Simulation summary

amorphous indium zinc oxide with an atomic In:Zn ratio of 5:1, O atom (neighbours In at 2.19 Å (which has 5 O), In at 2.22 Å (5 O), In at 2.23 Å (5 O), In at 2.44 Å (6 O)), defect-free, quenched sample 4, 1 eV broadening, energy scale calibrated to ZnO's measured peak by r2SCAN with a full core hole (remark: not checked against measurements; a learned potential made the glass) => peak cross-section of the O K-edge absorption (the only peak) 1.25 Mb
amorphous phase of Ti45Al30N25, melt-quenched by DFT (PBEsol) (remark: a learned potential made the glass) => shortest distance from N to the nearest N 2.50 Å, shortest distance from N to the nearest Al 1.90 Å, shortest distance from N to the nearest Ti 1.89 Å, shortest distance from Al to the nearest Al 2.45 Å, shortest distance from Al to the nearest Ti 2.49 Å, shortest distance from Ti to the nearest Ti 2.54 Å
SiH3Cl* → SiH3* + Cl* over Si-terminated NiSi2(111) in the presence of 5.2 CH2CHCH2 per nm², 1.15 nm² cell by rev-vdW-DF2 (remark: this method missed its lab check on clean surfaces' barriers; the surface itself rearranges; the layer has a lower arrangement that the search missed; the layer rearranges into a higher form than its reference, and a lower one may exist; the search may have missed a lower arrangement of the layer; only an estimate, as no saddle converged) => activation barrier from the adsorbed reactant 2.21 eV, reverse activation barrier from the separately adsorbed products 2.61 eV
amorphous In-Zn oxide (In:Zn = 1:3), Zn atom (bonded to 4 O; 3.46 Å from the defect) at an O vacancy holding two H (charge 0; as two H on metals; the missing O was bonded to 1 In and 3 Zn; nearest metals In at 2.0 Å, Zn at 2.1 Å, Zn at 2.1 Å, Zn at 2.3 Å and In at 3.3 Å) by HSE06 on r2SCAN geometries (remark: such values missed their lab check; a learned potential made the glass) => quadrupole coupling C_Q of ⁶⁷Zn 14.5 MHz
Na/Zn(0001) (single adatom) by DFT (PBEsol) (remark: the same calculation in r2SCAN+rVV10 missed its lab check on metal adatoms) => adsorption energy from the free atom (negative if bound) -1.127 eV
low-density amorphous InGaZnO4 (5.24 g/cm³), O atom (neighbours Ga at 1.81 Å (which has 4 O), Zn at 1.87 Å (3 O), Zn at 1.98 Å (4 O)), defect-free, quenched sample 6, 1 eV broadening, energy scale calibrated to ZnO's measured peak by r2SCAN with half a core hole (remark: not checked against measurements; a learned potential made the glass) => peak cross-section of the O K-edge absorption (the only peak) 1.41 Mb
boron nitride (space group F-43m), N primary knock-on atom (PKA), bonded to 4 B, 184-atom cell at 0 K, kicked along [0.17 -1 0.01], 48° from pointing at a bonded neighbour, on a line that passes 0.6 Å from the N atom 3.6 Å ahead, one trajectory after a recoil of 29.7 eV by PBEsol on r2SCAN geometries (remark: not checked against measurements) => potential energy over the perfect crystal's (at the trajectory's highest frame) 24.66 eV
a single Al adatom on Cu(110) under 3% of biaxial tension by transition-state theory on PBEsol with r2SCAN+rVV10's prefactor (remark: not checked against measurements; the adatom is metastable, as it's lower once it enters or rearranges the surface; only a scale, as the barrier is under 3 kT) => rate per path of hopping in the easiest direction (400 °C) 1.7e+11 s⁻¹
a-Si3N4 (4.3 F nm⁻², 4.3 NH nm⁻²), etch step (*N)2(*NH)SiF + HF(g) → (*N)(*NH)SiF2 + *NH (HF breaking the Si-N back bond (to *N)), at the Si that starts bonded to F at 1.59, N at 1.69, N at 1.80 and N at 1.84 Å, whose 1.80 Å bond breaks, 1.16 nm² cell by RPBE//r2SCAN+rVV10 (remark: not checked against measurements; a ligand bridges two atoms, which the equation doesn't show; its edge-sharing tetrahedra may be unusually reactive; one patch of a glass that a learned potential made; one site of one small amorphous model; the surface is metastable, as it has a lower form) => reaction energy (from the separated reactants to the product) 0.29 eV
hydroxylated m-ZrO2(001) (7.5 bridging OH nm⁻²), reaction O-H* + AlEt3 → O-AlEt2* + C2H6 (first ligand exchange), 1.07 nm² cell by ωB97M-V//r2SCAN+rVV10 (remark: r2SCAN+rVV10 missed its lab check on barriers; the path ends above the lowest product, and the step's own rise may be far lower) => overall barrier (largest rise from any state to a later one, desorption included) 0.48 eV
α-cristobalite SiO2(101) surface with 4.9 single silanols/nm², etch step (*O)3SiF + HF(g) → (*O)2SiF2 + *OH (HF breaking the Si-O back bond; biaxially strained by +4%), 1.76 nm² cell by rev-vdW-DF2//r2SCAN+rVV10 (remark: r2SCAN+rVV10 missed its lab check on barriers; a higher saddle may lie on the way) => activation barrier (from the adsorbed state) 1.51 eV, transition-state energy (relative to the separated reactants) 0.78 eV, reverse barrier 1.01 eV
the gas-phase silylation TaH3Cp2 + SiH4 → TaH2(SiH3)Cp2 + H2 by ωB97M-V on a saddle from the learned potential OrbMol-v2 (remark: not checked against measurements; DFT didn't confirm this saddle) => transition-state electronic energy relative to the separated reactants (singlet path) 144.0 kJ/mol
wurtzite GaN with Ca on 12.5% of the cation sites and Sn on 12.5% of the cation sites, stress-free, one quasi-random Ga36Ca6Sn6N48 cell by HSE06 on r2SCAN+rVV10 geometries (remark: this method missed its lab check) => computed band gap (counting any defect levels) 1.6 eV
luzonite AlGa3As4 (space group P-43m), point defect W(Al), an ordered alloy by DD-RSH-CAM (remark: spin-orbit coupling matters here, and is left out; less sure for a partly filled d or f shell) => transition level above valence band (+1/0) 1.09 eV, transition level below conduction band (+1/0) 0.80 eV, transition level above valence band (0/-1) 1.49 eV, transition level below conduction band (0/-1) 0.41 eV
CH3C(CH2)NCH2/NiSi(010) (Ni/Si-terminated, axis convention b < a < c) by r2SCAN+rVV10//rev-vdW-DF2 (remark: the same calculation in rev-vdW-DF2 missed its lab check) => adsorption energy (negative if bound) -4.01 eV, formation energy (against CH4(g), NH3(g) and H2(g)) 2.19 eV
Ti(cyclo[CCHCHCHCH])Cp adsorbed on Si/Ti-terminated Ti5Si3(0001) by RPBE//rev-vdW-DF2 (remark: the same calculation in rev-vdW-DF2 missed its lab check; the program warned about an electronic state; an adsorbate's ring lies on the surface, and has nearly left its metal) => formation energy (against Ti(s), CH4(g) and H2(g)) 10.52 eV